HfC, (001) film, about 12 Å thick, with W for the outermost Hf; DFT-PBEsol; density of states within about 0.2 eV of the Fermi energy: 0.535 states/eV per atom
germanium diselenide (I-42d, #122), (1 1 0) facet, 15.0 Å thick film; DFT-HSE06; calculated energy band gap: 2.3 eV; vs observed: bulk GeSe2 (amorphous): optical gap = 2.1 eV (298 K)
TaMnSi4 (C2/m, #12), (1 0 0) facet, 3.9 Å thick film; DFT-PBE; net spin moment: 0.3 μB/atom
indium oxybromide (Pmmn, #59), atomically thin sheet, 2-layer-thick film; DFT (LDA) (remark: doubtful); hole effective mass (harmonic mean over directions): 1.269 m₀
TiTaSi4 (F222, #22), Zr_{Ta}, 16.7% Zr-doped; DFT-PBE; density of states within about 0.4 eV of the Fermi energy: 0.262 states/eV per atom
Te2GeO6 (P21/c, #14), Cl_{O} (site 2 of 3), 1 of 24 replaced; PBE+D3(BJ); calculated largest E_g near the Fermi energy: 1.813 eV; calculated energy of the lowest unoccupied state relative to the highest occupied state: 0.792 eV
Ga2Al3P5 (Cm), neutral Ga vacancy (site 1 of 2), 30-atom cell; r2SCAN+D3(BJ); net spin magnetic moment per cell: 3 μB; largest local spin magnetic moment μ_spin: 0.252 μB
zinc-blende gallium(III) phosphide (F-43m, #216), Ga_{P}[0], P-rich environment, 32 atoms per supercell; DFT-PBE (remark: doubtful: it includes the strain energy of another functional's geometry); formation energy E_f: 3.8 eV
tetragonal lanthanum dicarbide (I4/mmm, #139), (1 0 0) facet, 7.8 Å thick film; DFT-PBE; work function Φ: 2.7 eV
wolframite-type manganese(II) tungstate, (0 0 1) facet, 5.0 Å thick film; DFT-PBEsol; electron affinity (EA): 4.2 eV
YFe2Si2 (I4/mmm), (100) surface, 5.9 Å film; DFT-PBE (remark: doubtful: it includes the strain energy of another functional's geometry); surface formation energy: 2.4 J m⁻²
BiPd (P63/mmc); PET-MAD-S 1.6 (machine-learned potential); E_form: -0.3 eV/atom
boron arsenide, Ge_{B} in a sheet, 1 of 16 replaced; HSEsol; net spin magnetic moment per cell: 1 μB; largest local spin magnetic moment μ_spin: 0.130 μB
boron nitride (F-43m, #216); GW (G₀W₀@PBE); calculated energy band gap: 6.0 eV; vs observed: band gap = 6.4 eV (zincblende, 300 K, indirect)
BaMg2PbSb (Pmm2); DFT-PBEsol; ρ_calc: 5.791 g/cm^3; average nearest-neighbor distance: 3.030 Å; lattice constant a: 5.087 Å; b lattice parameter: 5.087 Å; c: 11.41 Å; mean Pb–neighbor distance (4 nearest neighbors): 2.900 Å
rutile-type ruthenium oxide, (0 0 1) facet, 4.7 Å thick film; MACE-MPA-0 (machine-learned potential); surface formation energy: 1.7 J m⁻²